First-principles data

* aluminum nitride, O dopant on a N site, charge -1, atom: Al with 1 O at 1.74 Å and 3 N at 1.87 to 1.89 Å, 1.7 Å from the defect: r2SCAN ΔSCF (remark: such values missed their lab check, which had only other elements) change in aluminum 2p binding energy from its perfect-crystal value -0.39 eV, initial-state term of ΔE_B(Al 2p) (defective minus perfect crystal) -0.44 eV, core-hole screening component of the aluminum 2p XPS chemical shift vs. the defect-free crystal 0.05 eV
* alpha-Al2O3 (R-3c), C on O's site next to interstitial H, charge -1, atom: Al with 5 O at 1.87 to 2.09 Å and 1 C at 1.88 Å, 1.9 Å from the defect: PBEsol ΔSCF on r2SCAN geometries (remark: such values missed their lab check, which had only other elements) change in aluminum 2p binding energy from its perfect-crystal value -1.50 eV